Si(100)-(2×1), with one Cl on each dimer atom, etch step (*Ge)(*Si)SiCl2 + HCl(g) → (*Ge)SiCl3 + *SiH (HCl breaking the Si-Si back bond; once the site has reacted with 1 Cl2; Ge in place of one of the site's Si neighbours), 1.18 nm² cell by r2SCAN+rVV10 (remark: includes the strain of a crowded layer) -> change in outward dipole moment per cell after the reaction step and removal of any gaseous product, relative to the surface before the step 0.00 e Å